First-principles data

r²SCAN gives Pt7RuPr4 (R-3m) a projected density of states (PDOS) of platinum d orbitals at EF of 0.39 per eV per Pt atom.